DFT results

* Li2CdSb [Fm-3m]: MACE-MPA-0 (machine-learned potential) volume per atom 20.4 Å^3/atom